Ruddlesden-Popper Sr3Ti2O7, (001) film at 0% biaxial strain, space group I4/mmm, the ideal Ruddlesden-Popper cell's axes a ≤ b
functional: r²SCAN+rVV10
remark: this method missed its lab check; r2SCAN+rVV10 missed a lab check of how strain shifts anatase's soft mode
fraction of the a-axis ionic permittivity due to the soft mode: 0.26
soft-mode fraction of the ionic dielectric constant along b: 0.26

c-Si, O_i–Pt_Si pair, overall spin moment 0 μB when the defect charge is 0, 1 μB when it is -1
functional: HISS
remark: such barriers missed their lab check, and real ones can be far lower
classical activation energy for electron capture at charge 0, from the CC diagram: 0.10 eV
nonradiative electron capture barrier in the Marcus approximation, charge state 0 before capture: 0.08 eV
nonradiative hole capture barrier in the Marcus approximation, charge state -1 before capture: 1.66 eV

H interstitial in an amorphous In-W mixed oxide (In:W = 5:1 by moles of metal), realization no. 4 of the 165-atom cell
functional: HSE06 (relaxed in HSE06)
remark: a learned potential made the glass; the activation energy is too high, to judge by measurements on In-Ga-Zn oxides
long-range diffusion barrier relative to the most stable site, q = +1: 1.34 eV

the reaction Si2Cl6* → SiCl2SiCl3* + Cl* on Si-terminated Mo3Si(110) precovered with 3.0 PF3 per nm², 1.35 nm² cell
functional: optB88-vdW//rev-vdW-DF2
remark: the same calculation in rev-vdW-DF2 missed its lab check on clean surfaces' barriers; the layer rearranges into a higher form than its reference, and a lower one may exist; any barrier to entering the layer is left out
E_TS relative to the gas-phase reactant: -0.45 eV

CoCp2 adsorbed on bare MgO(100), coverage 0.71 × 10¹⁴ cm⁻², molecular state
functional: r²SCAN+rVV10
Q_Bader(adsorbate), net: -0.03 e
adsorption-induced change in vacuum level, ΔE_vac: -0.23 eV
adsorbate magnetic moment, Hirshfeld spin analysis, magnitude: 0.97 μB

diamond-cubic Ge in Fd-3m, Fe_Ge defect, at the measured lattice, charge -2, spin 2, about D2d symmetry, nucleus: Ge with 4 Ge at 2.44 to 2.46 Å, 3.97 Å from the atom with the most spin, mean of 8 alike
functional: HSE06
Voronoi atomic spin population ρ: 0.016 electrons
local s-channel spin population (PAW-sphere projection): 0.004 electrons
p-projected spin magnetization within the atom's PAW sphere: 0.006 electrons
d-projected spin magnetization within the atom's PAW sphere: 0.001 electrons

(111) face of bare silver, ordered monolayer of the phosphonic acid C6H7O3P (R-PO(OH)2 → RPO3H* + ½ H2, R = phenyl)
functional: BEEF-vdW on rev-vdW-DF2 geometries
remark: not checked against measurements; a small difference, which magnifies errors
reaction energy per additional molecule as coverage goes from 3.47 to 3.97 nm⁻² (negative if favourable): -1.0 eV
reaction energy per additional molecule as coverage goes from 3.97 to 4.63 nm⁻² (negative if favourable): -0.7 eV

gaseous AsS2, name: arsenic disulfide
functional: binary-encounter-Bethe (BEB) theory on G0W0 levels//ωB97X-D3(BJ)
remark: not checked against measurements
electron-impact TICS at 70 eV: 11.7 Å²
electron-impact TICS at 100 eV: 10.7 Å²
electron-impact TICS at 200 eV: 7.85 Å²
electron-impact TICS at 500 eV: 4.31 Å²
electron-impact TICS at 1000 eV: 2.54 Å²